First-principles data

crystal & space group & case & theory & remark & work function [eV] \\
\hline
MnFeAl(100) slab & P4/nmm, #129 & 4.2-Å-thick slab & DFT (r2SCAN) & - & 3.77 \\
Zr$_4$Zn$_3$Al(110) slab & P4/mmm, #123 & 10.8-Å-thick slab & DFT (LDA) & - & 4.09 \\
Ni2Au3CuSn6 & P-31m & (11-20) surface, 7.2 Å film & DFT-PBEsol & - & 4.21 \\
Ti$_2$Bi(100) slab & I4/mmm, #139 & 4.1-Å-thick slab & hybrid DFT (HSE06) & doubtful: the cells may differ in a second way, such as a distortion that only some of them made, so their differences needn't come from the stated change & 3.83 \\
PdAuBi$_6$(11$\bar{2}$0) slab & R$\bar{3}$, #148 & 3.5-Å-thick slab & r2SCAN+SOC & - & 4.31 \\
Ni$_3$Si$_4$(010) slab & C2/m, #12 & 3.6-Å-thick slab & MS1 & - & 4.86 \\
Mn$_2$FeGe(110) slab & F$\bar{4}$3m, #216 & 4.0-Å-thick slab & HISS & doubtful & 4.15 \\
ScCr$_2$Ga$_4$(101) slab & I4/mmm, #139 & 3.9-Å-thick slab & SOGGA & - & 4.54 \\
Sr2PbGe2 & Cmmm & (100) surface, 6.0 Å film & DFT-PBEsol & - & 3.41 \\
TaRuRhGe & I-4m2 & (100) surface, 4.0 Å film & hybrid DFT (HSE06) & - & 4.32 \\
BaInSb(001) slab & Pnma, #62 & 9.9-Å-thick slab & HSEsol & - & 3.36 \\
TaNiGe(001) slab & Pnma, #62 & 3.6-Å-thick slab & r2SCAN+rVV10 & - & 4.19 \\